{"formula": "In2Al5As4Sb3", "sg": "R3m", "xc": "PET-MAD-S 1.6 (machine-learned potential)", "wavenumber of the lowest-lying optical phonon at the Brillouin zone centre (negative if imaginary) [cm⁻¹]": 27.06}
{"formula": "double perovskite NbLuBa2O6", "xc": "DFT-HSE06", "remark": "doubtful: two programs disagree under PBEsol", "wavenumber of the lowest-lying optical phonon at the Brillouin zone centre (negative if imaginary) [cm⁻¹]": -45.96}
{"formula": "YLaRbKTe4", "sg": "P2/m", "case": "biaxial ε∥ = -1.6%, (001) plane", "xc": "DFT-PBEsol", "wavenumber of the lowest-lying optical phonon at the Brillouin zone centre (negative if imaginary) [cm⁻¹]": 44.48}
{"formula": "Cu2HfTi3", "sg": "P4/mmm", "xc": "PET-OMat-S (machine-learned potential)", "wavenumber of the lowest-lying optical phonon at the Brillouin zone centre (negative if imaginary) [cm⁻¹]": 81.59}